{"formula": "OH-terminated α-cristobalite SiO₂(101) with 4.9 single Si-OH groups per nm²", "case": "band of the rock of CH3 bonded to N (the 3rd highest in wavenumber of 4 such; 2 modes per cell) at the reacting site after the step O-H* + SiMe2(NMe2)2 → O-SiMe(NMe2)2* + CH4, 1.6 nm² cell", "xc": "PBEsol", "remark": "such values missed their lab check in r2SCAN+rVV10; the product may have lower forms", "ω_harm (intensity-weighted mean) [cm-1]": 1134}
{"formula": "(0001)-oriented α-Al₂O₃ with a hydroxylated surface (15.3 bridging OH sites/nm²)", "case": "band of the Al-O stretch of OH bonded to two Al (mixed with the bend of OH bonded to two Al; one mode per cell) at the reacting site after the step O-H* + SiPh(OMe)3 → O-SiPh(OMe)2* + MeOH, 1.4 nm² cell", "xc": "r2SCAN+rVV10", "remark": "such values missed their lab check in r2SCAN+rVV10; the product may have lower forms; less sure, as it couples to atoms that were held", "harm. freq. [cm-1]": 699}
{"formula": "amorphous InGaZnO₄ surface carrying 6.9 × 10¹⁴ OH/cm²", "case": "band of the bend of OH bonded to Ga (the lower in wavenumber of 2 such; one mode per cell) at the reacting site after the step O-GaMe2* + H2O → O-GaMe(OH)* + CH4 (earlier: GaMe3 binds at O-H and loses Me as CH4), 1.2 nm² cell", "xc": "r2SCAN+rVV10", "remark": "such values missed their lab check in r2SCAN+rVV10; one small patch, and a learned potential made the glass; the product may have lower forms", "harm. freq. [cm-1]": 856}
{"formula": "clean Si(001)-2×1", "case": "band of the umbrella of GeH3 bonded to Si (one mode per cell) at the reacting site after the step GeH4(g) → GeH3* + H* (at the two atoms of one dimer (bare Si and bare Sn)), 2.4 nm² cell", "xc": "r2SCAN+rVV10", "remark": "the product may have lower forms", "harm. freq. [cm-1]": 762, "harmonic freq. (deuterated, H → D) [cm-1]": 547}
{"formula": "bare Mo(110)", "case": "band of the umbrella of CH3 bonded to three Mo (mixed with the antisymmetric deformation of CH3 bonded to three Mo; one mode per cell) at the reacting site after the step OMe* → O* + CH3* (earlier: OMe is adsorbed alone), 1.1 nm² cell", "xc": "rev-vdW-DF2", "remark": "such values missed their lab check in r2SCAN+rVV10; the product may have lower forms", "harm. freq. [cm-1]": 1261}
{"formula": "zinc-blende ZnS", "case": "vacancy-H pair (Vac_Zn–Hᵢ), charge -1, C3v symmetry, local vibrational mode: the 2nd highest of 3, a bend or wag of H across its bond to S, 2-fold degenerate", "xc": "RPBE at r2SCAN's lattice", "vibrational wavenumber in the harmonic approximation using a cell with 64 sites and a single k point [cm-1]": 559}
{"formula": "α-quartz germanium dioxide", "case": "Hf-Si pair (Hf_Ge–Si_Ge), charge 0, C1 symmetry, local vibrational mode: the 8th highest of 9, in a phonon gap", "xc": "r²SCAN", "remark": "its lab check passed, but had no case like this", "harm. freq. [cm-1]": 374, "harmonic wavenumber for ²⁸Si → ³⁰Si isotopic substitution at the Si atom of the defect [cm-1]": 372}
{"formula": "zinc-blende InP", "sg": "F-43m", "case": "C on P's site next to Si on In's site, charge 0, C3v symmetry, local vibrational mode: the 6th highest of 6 found about its light atoms, 2-fold degenerate, in a phonon gap", "xc": "r²SCAN", "remark": "its lab check passed, but had no case like this; further local modes may be missing", "harm. freq. [cm-1]": 222, "harmonic wavenumber for ²⁸Si → ³⁰Si isotopic substitution at the Si atom of the defect [cm-1]": 220}
{"formula": "bare Ir(111)", "case": "band of the rock of CH3 bonded to Si (the 3rd highest in wavenumber of 3 such; one mode per cell) at the reacting site before the step Cl* + SiMe3* → SiMe3Cl (earlier: SiMe3Cl dissociates at its bond to Cl), 1.0 nm² cell", "xc": "PBEsol", "remark": "such values missed their lab check in r2SCAN+rVV10", "harm. freq. [cm-1]": 631}
{"formula": "Ru(0001) with 0.25 ML of O in hcp hollows, (2×2)", "case": "band of the O-C stretch of CH3 bonded to O (one mode per cell) at the reacting site after the step MeOH → OMe* + H* (MeOH dissociates at a bond to H), 1.0 nm² cell", "xc": "r2SCAN+rVV10", "remark": "such values missed their lab check in r2SCAN+rVV10; the product may have lower forms", "harm. freq. [cm-1]": 1008, "harmonic freq. (deuterated, H → D) [cm-1]": 995}
{"formula": "GaAs(110) slab with a single H adsorbed on every top-layer As and a single OH on every top-layer Ga", "case": "band of the umbrella of CH3 bonded to Si (3 modes per cell) at the reacting site after the step O-H* + SiMe3(NMe2) → O-SiMe3* + HNMe2, 1.4 nm² cell", "xc": "PBEsol", "remark": "the product may have lower forms", "ω_harm (intensity-weighted mean) [cm-1]": 1197}
{"formula": "pristine AlN(101̄0)", "case": "band of the antisymmetric N-C stretch of CH3 bonded to N (one mode per cell) at the reacting site after the step SiMe3(NMe2) → SiMe3* + NMe2*, 0.9 nm² cell", "xc": "r2SCAN+rVV10", "remark": "the product may have lower forms", "harm. freq. [cm-1]": 1167, "harmonic freq. (deuterated, H → D) [cm-1]": 1164}